Calculated properties

According to r2SCAN+rVV10//rev-vdW-DF2, CH3N adsorbed on Ni/Si-terminated NiSi(010) (axes b < a < c) (remark: the same calculation in rev-vdW-DF2 missed its lab check) has a reaction energy to form it from the gases CH4, NH3 and H2 of 0.00 eV.

According to ωB97X-D3(BJ), gaseous YOCl (name: chlorooxoyttrium) has a r(Y-O) of 1.797 angstrom, a r(Y-Cl) of 2.500 angstrom and an angle between the Y–Cl and Y–O bonds of 121 °.

According to HSE06 (partly with r2SCAN force constants) + T-matrix and Boltzmann transport, the point defect Al_Ge in zincblende GeSi (ordered structure, -1 charge state, defect concentration 1×10²⁰ cm⁻³, electron-phonon scattering neglected) (remark: the same calculation in r2SCAN missed its lab check on dopants that give free carriers; the real, disordered material conducts heat much less well) has an average phonon-defect relaxation rate 1/τ at 0.5 THz, mass mismatch only of 0.0037 ns⁻¹, an average phonon-defect relaxation rate 1/τ at 1 THz, mass mismatch only of 0.059 ns⁻¹, an average phonon-defect relaxation rate 1/τ at 1.5 THz, mass mismatch only of 0.31 ns⁻¹, an average phonon-defect relaxation rate 1/τ at 2 THz, mass mismatch only of 1.1 ns⁻¹, an average phonon-defect relaxation rate 1/τ at 3 THz, mass mismatch only of 10 ns⁻¹ and an average phonon-defect relaxation rate 1/τ at 4 THz, mass mismatch only of 42 ns⁻¹.

According to HSE06, CsGa7 (space group R-3m) (r2SCAN structure) has a G/A (ballistic) across (0001) of 0.0575 ×10¹⁵ S/m², a G/A (ballistic) across (10-10) of 0.179 ×10¹⁵ S/m², a G/A (ballistic) across (11-20) of 0.179 ×10¹⁵ S/m² and a G/A (ballistic) across (10-11) of 0.175 ×10¹⁵ S/m².

At the r2SCAN-D4/SMD//B3LYP-D4 level, the aqueous cleavage of the Si-C bond of Si(OH)3-C≡CH (a cluster model of a low-k film, as made or after a plasma) by acid hydrolysis with H3O⁺ (3 further explicit waters, etchant at 1 mol/L, an alternative to the lowest path found, associative path) (remark: this method missed its lab check; probably too high, as the hydronium must stay beside the bond) shows an activation free energy at 25 °C (largest rise from the reactants or any earlier minimum) of 130.9 kJ mol⁻¹.

At the rev-vdW-DF2 level, SiBrI on the silicon-terminated (021) surface of C49-phase TiSi2 (lattice parameters a < c < b) shows a net charge of the adsorbed species by Bader analysis of -0.40 e, an adsorption-induced work function change at a coverage of one adsorbate per 1.36 nm² of -0.20 eV and a highest adsorbate normal-mode frequency (harmonic approximation) of 443 cm^-1.

At the HISS level, the N2 interstitial in amorphous In-Ga oxide with a cation ratio of In:Ga = 3:1 (next to a void, where at charge 0 it settles as molecular N2, one N forming a 2.41 Å bond to In and the other lacking metal bonds, Fermi level at the bottom of the conduction band, N2 gas as the reference state) (remark: a learned potential made the glass; not checked against measurements; without dispersion; one site in one model) shows a formation energy in charge state 0 of 1.66 eV.

According to ωB97M-V/SMD//B3LYP-D4 with no outer waters, the aqueous equilibrium [TaO(OH)3(H2O)2] + NH2OH ⇌ [Ta(NH2O)(OH)4(H2O)] + H2O (ligand, in any protonation state: hydroxylamine) (remark: not checked against measurements, and ωB97M-V/SMD's mean absolute error on binding constants is 8.1 log units) has a log K at 25 °C of 6.2 and a ΔG° of reaction at 25 °C of -35.6 kJ mol⁻¹.

At the rev-vdW-DF2//r2SCAN+rVV10 level, the reaction [C2H5S]* + HfCp(NMe2)3 → NMe2* + [C2H5S]Hf(C5H5)(NMe2)2 (HfCp(NMe2)3 = (cyclopentadienyl)tris(dimethylamido)hafnium) at a full inhibitor layer of ethanethiol (bound by EtSH → C2H5S* + ½ H2; 6.1 per nm²) on clean Cu(111) surface (1.48 nm² surface unit cell) (remark: not checked against measurements; a higher saddle may lie on the way; a surface atom is drawn up, over an unknown barrier; an inhibitor lifts off the surface, over an unknown barrier; an unconfirmed saddle) shows an apparent activation energy relative to the separated reactants of 2.09 eV and an activation energy Ea referenced to the adsorbed state of 2.55 eV.

At the r2SCAN+rVV10 level, wurtzite GaN with Li on 4.17% of the cation sites and Ti on 8.33% of the cation sites (stress-free, one quasi-random Ga42Ti4Li2N48 cell) (remark: not checked against measurements) shows a clamped static relative permittivity perpendicular to the c axis of 10.32 and a static dielectric constant along c at fixed strain of 11.59.

According to LAK, interstitial H in a stack of monoclinic HfO2(001) between Ti3AlC(001) electrodes (4.1 Å inside the electrode from interface 1, 7.5×10¹³ per cm²) (remark: one site in one model; only its sign was checked against measurements) has a ΔSBH for electrons (positive = increase in effective work function) of 0.00 eV.

At the DD-RSH-CAM level, interstitial H in ceria (CeO2) (space group Fm-3m) (remark: r2SCAN misplaces the host's 4f levels; not checked against measurements) shows a trap level Et − Ev (+/0) of 3.36 eV and a trap depth Ec − Et (+/0) of 1.78 eV.

At the LC-ωPBE-D3(BJ)/SMD//B3LYP-D4 with no outer waters level, the aqueous conversion of [VO(C6H7O7)(OH)(H2O)]⁺ (distorted octahedral, singlet, ligand bound by 1 alcohol O and 2 carboxyl O, protonated at carboxyl O ×3) to [VO(C6H7O7)(OH)(H2O)2]⁺ (octahedral, singlet, ligand bound by 1 alcohol O and 1 carboxyl O, protonated at carboxyl O ×3) (balanced by liquid water; ligand, in any protonation state: citrate) (remark: not checked against measurements) shows a standard Gibbs energy change (ΔG°, 25 °C) of 9.2 kJ mol⁻¹.

According to B3LYP-D4/C-PCM, Si–N bond scission in Si(OH)3-NHCH3, a molecular model of SiCN, via acidic hydrolysis with H3O⁺ in water (microsolvated by 3 extra waters, 1 mol/L etchant, associative route) (remark: this method missed its lab check; ωB97M-V's Si-N barriers are far below those from measured etch rates) has a G(top) − G(bottom) at 25 °C for the two points that set the ωB97M-V barrier of 26.1 kJ mol⁻¹.

At the r2SCAN+rVV10 level, pyrrole adsorbed on bare Mo(110) (1.12 nm² cell) shows a nearest-neighbour distance from the molecule's C to surface Mo of 2.20 angstrom, a nearest-neighbour distance from the molecule's N to surface Mo of 2.20 angstrom, a max. intramolecular C-C elongation (adsorbed vs. gas phase) of 8 % and a net charge of the adsorbed molecule by Bader charge analysis of -1.02 e.

According to rev-vdW-DF2, the elementary step CHCHCHCCCHO* + O* → CCHCHCCCHO* + OH* on Ir(211) (remark: not checked against measurements) has an energy change of the surface reaction, each species adsorbed on its own of -0.06 eV.